FeAl (Pm-3m, #221), mercury dopant on an aluminum site (Hg_Al), doped with 12.5% mercury by DFT (r2SCAN) (remark: doubtful: the cells may be in different spin or electronic states, so their differences needn't come from the stated change) => mean density of states in a window of roughly ±0.4 eV centred on E_F 1.076 states/eV per atom, DOS spin polarization near E_F -71.89 %
Hf2Zr2WC5 (R3m, #160) by r2SCAN+SOC => mean density of states in a window of roughly ±0.4 eV centred on E_F 0.205 states/eV per atom